Formula; Space group; Functional; Calculated minimum vertical gap between the valence and conduction bands [eV]
tetragonal Fe2 Mn1 S4; I4̄; HSE06; 2.37